With r2SCAN+rVV10, we obtain for a loss peak (mostly the umbrella of CH3 bonded to Si) in the infrared difference spectrum (after less before, reacting groups only, field normal to the surface, 20 cm-1 line width) of the step O-SiMe3* + AlMe2(OiPr) → O-AlMe(OiPr)* + SiMe4 (earlier: SiMe3(NMe2) binds at O-H and loses NMe2 as HNMe2) on α-cristobalite SiO2(101) with 4.9 single silanols per nm² (1.6 nm² cell) (remark: not checked against measurements; the product may have lower forms) an infrared (IR) absorption intensity lost per simulation cell, as for one line of the same height of 15 km/mol.